Computed values

Compound & Space group & System & measured & Theory & Remark & Result \\
\hline
Au$_{2}$CuSn$_{3}$ & #164 & - & - & r2SCAN & - & density of states within about 0.4 eV of the Fermi level 0.313 states/eV per atom \\
Zn2CdHg3Te6 & Cm & - & - & PBEsol+U & doubtful: it includes the strain energy of another functional's geometry & energy of mixing from ZnHgTe2 and CdHgTe2 in the Cm structure 6.621 meV/atom \\
TiRh & R-3m & (11-20) surface, 8.8 Å film & - & PBEsol & - & mean distance to the nearest neighbour 2.552 Å; distance between the film's outermost nuclei 7.375 Å; shortest distance between two atoms 2.468 Å \\
SnGe$_{2}$ (11$\bar{2}$0) surface & #156 & d$_{slab}$ = 8.5 Å, hydrogen termination & - & PET-OMat-S (machine-learned potential) & - & surface energy relative to the bulk and H2 molecules 0.280 J/m² \\
Sn$_{6}$Ge$_{3}$Si$_{5}$ & #1 & neutral vacancy on the Si sublattice (next to 1 Ge and 3 Si), 28 atoms per supercell & - & PBE & - & density of states within about 0.4 eV of the Fermi level 0.274 states/eV per atom \\
MgCd$_{3}$ & - & (111) surface slab, around 10 angstroms thick, outermost cadmium swapped out for palladium & - & PBE & - & mean distance to the nearest neighbour 2.740 Å; height between the outermost atoms 7.353 Å; distance from a replaced site to the nearest atom of the rest of the film 2.619 Å \\
In$_{5}$AlAs$_{6}$ & #1 & neutral vacancy on the As sublattice (site 3 of 6), 36-atom simulation cell, with respect to the elemental phases & - & r2SCAN & - & defect formation energy 3.45 eV \\
silicon dioxide & #1 & neutral vacancy on the O sublattice (site 4 of 8), 24 atoms per supercell & - & PBEsol & - & mean outward shift of the defect site's first shell of neighbours -0.215 Å; largest shift of a host atom 0.426 Å \\
marcasite iron disulphide & #58 & neutral H at an interstitial site, Fe-rich case, periodic cell with 48 atoms & - & r2SCAN & - & defect formation energy 2.37 eV \\
W$_{4}$Mo$_{3}$ (101) surface & #139 & 9.3 Å thin film & - & EAM (force field) & - & surface energy 2.86 J/m2 \\
palladium diselenide & #205 & neutral vacancy on the Se sublattice, 24 atoms per supercell & - & rev-vdW-DF2 & - & density of states within about 0.4 eV of the Fermi level 0.595 states/eV per atom \\
CoSbO$_{4}$ (110) surface & #74 & 8.4 Å thin film & - & PBEsol & doubtful & computed band gap 0.63 eV \\
Ta$_{2}$WPtSi$_{3}$Ge & #6 & - & - & PBE & doubtful: the cell and its end members may not have kept one structure & energy of mixing from Ta2WPtSi4 and Ta2WPtGe4 in the Pm structure -7.774 meV/atom \\
Si2GeC & P-4m2 & - & - & GFN1-xTB (tight binding) & - & density of states within about 0.4 eV of the Fermi level 0.110 states/eV per atom \\
AgCrP$_{2}$Se$_{6}$ & #5 & two-dimensional structure, 1-layer & - & r2SCAN & - & largest spin moment on one atom 3.084 μB \\
nickel(II) selenide & #129 & - & NiSe (phase not stated): formation enthalpy -14.1 kcal/mol (298 K) & PBE+D3(BJ) & - & energy of formation -0.22 eV/atom \\